Simulation summary

## amorphous Co35Ta65, melt-quenched, begun with parallel moments
PBEsol results
remark: a learned potential made the glass
rough share of the projected density of states at the Fermi level (on Co): 40 %
rough share of the projected density of states at the Fermi level (on Ta): 60 %

## amorphous In-Ga mixed oxide with a molar In-to-Ga ratio of 2:1, O atom (bonded to 2 In and 1 Ga; 3.40 Å from the defect) at interstitial H (charge +1; as a hydroxyl; nearest metals In at 2.5 Å, In at 2.6 Å, In at 2.8 Å, Ga at 2.8 Å and In at 3.1 Å)
LAK on r2SCAN geometries results
remark: such values missed their lab check; a learned potential made the glass
quadrupole coupling C_Q of ¹⁷O: 4.36 MHz

## an intermediate of the gas-phase ligand exchange TaH(CH3)2Cl2 + AlH3 → TaH2(CH3)Cl2 + AlH2(CH3), singlet, with both the old and the new bonds
PBE0-D3(BJ)//ωB97X-D3(BJ) results
remark: not checked against measurements
enthalpy at 298 K relative to the separated reactants: -99.5 kJ/mol

## Rh(CF3C(O)CC(CF3)O)(CO)2/Rh(100)
optB88-vdW//rev-vdW-DF2 results
remark: the same calculation in rev-vdW-DF2 missed its lab check
formation energy (against Rh(s), CH4(g), H2O(g), HF(g) and H2(g)): 10.22 eV

## amorphous In-Zn mixed oxide with a molar In-to-Zn ratio of 5:1, O atom (bonded to 4 In at 2.15 to 2.34 Å), undefected host, quenched structure no. 4
HSE06 on r2SCAN geometries results
remark: such values missed their lab check; a learned potential made the glass
quadrupole coupling C_Q of ¹⁷O: 2.10 MHz

## clean CoSi2(111) surface with Si–Co–Si trilayer termination, C atom (bonded to H and 2 C; one of 4 alike) of intact adsorbed benzotriazole, adsorbed at a surface density of 0.91 × 10¹⁴ per cm²
r2SCAN ΔSCF on r2SCAN+rVV10 geometries results
remark: not checked against measurements
core-level C 1s binding-energy shift (relative to C bonded to H and 2 C in gaseous benzotriazole, a mean over 4 such atoms, after adding the adsorbate-free surface's work function): -0.71 eV
initial-state part of the C 1s shift (relative to C bonded to H and 2 C in gaseous benzotriazole, a mean over 4 such atoms, after adding the adsorbate-free surface's work function): 1.82 eV
final-state (screening) part of the C 1s shift (relative to C bonded to H and 2 C in gaseous benzotriazole, a mean over 4 such atoms, after adding the adsorbate-free surface's work function): -2.53 eV

## reaction TiBr* + H* → Ti* + HBr* on Si/Ti-terminated C54-TiSi2(131) (axes a < b < c)
harmonic transition-state theory on r2SCAN+rVV10//rev-vdW-DF2 results
remark: the same calculation in rev-vdW-DF2 missed its lab check on barriers; no saddle, and the path may rise further
log10 of the forward rate constant in s⁻¹ (200 °C, per site at unit coverages): -11.8
log10 of the forward rate constant in s⁻¹ (300 °C, per site at unit coverages): -7.2
log10 of the forward rate constant in s⁻¹ (400 °C, per site at unit coverages): -4.0

## amorphous In-Zn mixed oxide with a molar In-to-Zn ratio of 2:1, In atom (bonded to 6 O; 2.75 Å from the defect) (the higher in shift of 2 such) at interstitial H (charge -1; as a hydroxyl; nearest metals In at 2.4 Å, In at 2.7 Å, In at 2.7 Å, In at 2.8 Å and Zn at 2.8 Å)
r2SCAN results
remark: not checked against measurements; a learned potential made the glass; the structure isn't a minimum in HSE06; it may ionize in a larger cell; metals trap two of the electrons, and in HSE06 such forms are almost never as stable as charge +1; without the cell's charged background, about 0.2 eV higher per unit of positive charge; with the core hole its sign may differ
initial-state In 1s binding-energy shift (relative to its element's mean in the defect-free film): -0.18 eV
initial-state In 1s binding-energy shift (relative to the same atom without the defect): -0.16 eV

## CdTe (F-43m) with N on 6.25% of the Te sites (9.0×10²⁰ cm⁻³), periodic array of neutral dopants, at the undoped r2SCAN+rVV10 lattice, no spin-orbit coupling
r2SCAN results
remark: not checked against measurements
Fermi level below the valence band edge (undoped host with as many holes in jellium): 0.196 eV

## cubic diindium trioxide, Ge_In-Zn_In, charge +1, spin 1/2, on the In site with 6 O at a mean 2.18 Å and the In site with 6 O at a mean 2.19 Å, about C1 symmetry, nucleus: Ge with 6 O at 1.89 to 1.98 Å, part of the defect, 5.23 Å from the atom with the most spin
DD-PBE0 on HSE06 geometries results
remark: a lower, rearranged state exists
net spin on the atom (in its Voronoi cell): 0.000 electrons

## gaseous Be2Cl4, the dimer of BeCl2, from the crystal, s.g. I41/acd, 16 f.u./primitive cell
rev-vdW-DF2 results
dipole moment: 0.00 D
lowest harmonic wavenumber: 34 cm-1

## Ti-site co-substituted α-PbO2-type TiO2 (2 Ga + 1 W, 16-f.u. cell), energetically preferred among sampled configurations, mechanically free
r2SCAN+rVV10 results
remark: this method missed its lab check; these methods wrongly put other TiO2 phases below rutile; the α-PbO2-type cell's phonons weren't tested
energy relative to the rutile phase: -15.4 meV per formula unit

## reaction 1/2 [ScCl3]2(g) + SiCl4(g) + 7/2 H2(g) → ScSi(s) + 7 HCl(g)
RPBE//rev-vdW-DF2 results
remark: this method missed its lab check, putting depositions too far uphill
electronic reaction energy: 6.31 eV
reaction free energy with each gas at 1 bar (200 °C): 4.91 eV
reaction free energy with each gas at 1 bar (300 °C): 4.62 eV
reaction free energy with each gas at 1 bar (400 °C): 4.33 eV

## bare ruthenium (0001) substrate, band of the C-C stretch of CH bonded to two C, Pt and Ru (mixed with the bend of CH bonded to two C, Pt and Ru; C-C stretch of C bonded to three C and Pt; the higher in wavenumber of 2 such; one mode per cell) at the reacting site after the step Pt(MeCp)Me3 → C9H15Pt* + H* (Pt(MeCp)Me3 dissociates at a C-H bond of the ring's methyl), slab model with a cell area of 1.0 nm²
rev-vdW-DF2 results
remark: such values missed their lab check in r2SCAN+rVV10; the product may have lower forms
harmonic wavenumber: 1246 cm-1

## 4H-carborundum, C_Si-Ga_Si, 4H polytype, charge 0, Cs symmetry, local vibrational mode: the 3rd highest of 3, mostly of atoms other than the defect's C, in a phonon gap
r2SCAN results
share of the mode's kinetic energy (on a C 1.69 Å from the defect's C): 0.41
share of the mode's kinetic energy (on a C 1.68 Å from the defect's C, the higher in share of 2 such): 0.13
share of the mode's kinetic energy (on a C 1.61 Å from the defect's C): 0.06
share of the mode's kinetic energy (on a C 1.68 Å from the defect's C, the lower in share of 2 such): 0.06
share of the mode's kinetic energy (on the defect's C): 0.05

## CF2/monoclinic ZrO2(001) adsorption system, bare surface, adsorbed without dissociation, 0.93/nm²
r2SCAN+rVV10 results
remark: the surface is metastable, as it has a lower form; at best metastable, as a reacted form is lower in r2SCAN+rVV10; a bond of the surface opens
deformation energy of the surface: 1.31 eV
deformation energy of the adsorbate: 0.30 eV
interaction energy of the deformed adsorbate and surface: -2.66 eV
nonlocal dispersion term of the adsorption energy: -0.18 eV
zero-point energy change on adsorption: 0.10 eV
highest harmonic wavenumber of the adsorbate: 1135 cm-1

## hydrolytic Si–H scission in Si(OH)3-H by H3O⁺ under acidic aqueous conditions, 3 extra explicit H2O, [etchant] = 1 M, associative pathway
PBE0-D3(BJ)/SMD//B3LYP-D4 results
remark: this method missed its lab check; in ωB97M-V/SMD it lies below a neighboring minimum, so is no barrier from that side; a structure keeps a stray imaginary mode; probably too high, as the hydronium must stay beside the bond
Gibbs energy of the second transition state relative to the separated reactants (H transfer, 25 °C): 62.3 kJ/mol

## polar orthorhombic hafnium(IV) oxide (Pca21), Cr_i, in the lowest-energy configuration along its migration path
PBEsol results
remark: not checked against measurements
relaxation volume (charge 0): 10.5 Å³

## reaction Ni(CH2CHCH2)(Cp)* → Ni(CH2CCH2)(Cp)* + H* on Ni-terminated δ-Ni2Si(100) (axes b < a < c) precovered with 13.4 Si per nm², periodic surface cell of 1.05 square nanometres
rev-vdW-DF2 results
remark: this method missed its lab check on clean surfaces' barriers; the surface itself rearranges; it binds differently on the clean surface
energy of the transition state less that on the clean surface, both relative to the gas: 1.95 eV

## amorphous In-Zn mixed oxide with a molar In-to-Zn ratio of 1:5, Zn atom (bonded to 5 O at 1.94 to 2.49 Å), undefected host, quenched structure no. 3
r2SCAN results
remark: such values missed their lab check; a learned potential made the glass
quadrupole coupling C_Q of ⁶⁷Zn: -21.4 MHz
field-gradient asymmetry η: 0.58

## wurtzite gallium mononitride (P63mc), Li_Ga-H_i, charge 0, spin 1/2, about Cs symmetry, nucleus: Ga with 4 N at 1.94 to 1.95 Å, 4.76 Å from the atom with the most spin, mean of 2 alike
DD-PBE0 on HSE06 geometries results
quadrupole coupling eQVzz/h of ⁶⁹Ga: -3.44 MHz
net spin on the atom (in its Voronoi cell): 0.003 electrons

## the aqueous conversion of [Ti(C5H7O2)2(H2O)2]²⁺ (octahedral, singlet, ligand bound by 4 carbonyl O) to [Ti(C5H7O2)(C5H8O2)(OH)(H2O)2]²⁺ (capped octahedral, singlet, ligand bound by 4 carbonyl O, protonated at C), balanced by liquid water; ligand, in any protonation state: acetylacetonate
ωB97M-V/SMD//B3LYP-D4 with 12 explicit outer waters and a learned potential's vibrations results
remark: not checked against measurements; unsure by about 10 kJ/mol
standard Gibbs energy change at 25 °C: 35.0 kJ/mol

## amorphous In-Ga mixed oxide with a molar In-to-Ga ratio of 1:5, O atom (bonded to 3 Ga; 3.39 Å from the defect) at interstitial H (charge +1; as a hydroxyl; nearest metals Ga at 2.3 Å, Ga at 2.5 Å, In at 2.8 Å, Ga at 2.8 Å and In at 3.3 Å)
LAK on r2SCAN geometries results
remark: such values missed their lab check; a learned potential made the glass; includes a lasting rearrangement of the glass
quadrupole coupling C_Q of ¹⁷O: 3.73 MHz

## fcc Cu Σ27 (115)[1-10] STGB with Mg, taking the place of copper atoms, 3.01 solute atoms per square nanometre
r2SCAN results
remark: may depend on the cell's size
shortest Mg-Mg distance: 2.53 Å
shortest Mg-Cu distance: 2.63 Å
Bader charge of the Mg solute: 1.52 e
expansion normal to the boundary, relative to the clean one: 0.14 Å